With PBE, we obtain for a (1 1 0)-oriented surface of NiMoSi in F-43m, no. 216 (4.0 Å slab) an electron work function of 4.6 eV.

Calculations on Al6GaInP6As2 in Cm, no. 8 with PET-MAD-S 1.6 (machine-learned potential) yield a ΔH_f of -0.6 eV per atom.

Calculations on gallium antimonide with PBEsol yield a computed energy gap between occupied and unoccupied states of 0.068 eV.

Calculations on an Ag_Fe center in MoSi2-type Al2Fe (x_Ag = 20%) with PBEsol yield an a-axis lattice constant of 3.081 angstrom, a c of 8.328 angstrom, an average distance from the impurity site to the 8 nearest atoms of 2.635 angstrom and a change in cell volume per atom of 5.673 %.

Calculations on a Se_As center (site 7 of 8) in Ga3InAs4 in P3m1, no. 156 (1 out of 24) with r2SCAN yield an a-axis lattice constant of 4.089 angstrom, a c of 26.84 angstrom, an average distance from the impurity site to the 4 nearest atoms of 2.585 angstrom and a change in cell volume per atom of 0.534 %.

With LDA, we obtain for an isolated sheet of tungsten trisulphide in P4/ncc, no. 130 (3L) an EA of 4.9 eV.

With r2SCAN, we obtain for a (1 0 0)-oriented surface of NbTaN2 in Imm2, no. 44 (8.7 Å slab) (remark: doubtful: it includes the strain energy of another functional's geometry) a surface energy γ of 3.4 J m⁻².

Calculations on a (11-20)-oriented surface of Si2CGe in P6_3mc, no. 186 (8.6 Å slab) with PBEsol yield an average nearest-neighbour interatomic distance of 2.008 angstrom, a film thickness measured between the outermost atomic centers of 8.453 angstrom and a minimum atomic pair distance r_min of 1.814 angstrom.

With PBE, we obtain for the (100) surface of Rh2GeSi in Pmn21 (4.8 Å film) an electron work function of 4.8 eV.

With r2SCAN, we obtain for Ga2CO in R3m, no. 160 a ΔH_f of -0.6 eV per atom.

Calculations on a neutral v_Mo center in MoTiS2Se2 in P3m1, no. 156 (supercell of 24 atoms) with LDA yield a near-Fermi-level density of states (DOS, window half-width ≈ 0.4 eV) of 0.493 states/eV per atom.

With AM05, we obtain for a neutral Cs_i center in B2 cesium hydride (supercell of 32 atoms) (remark: doubtful: the moment doesn't fit the electron count, so bands are partly filled on this k-mesh) a net magnetic moment of the simulation cell (spin only) of 0.852 Bohr magnetons and a largest single-site spin moment (m_max) of 0.186 Bohr magnetons.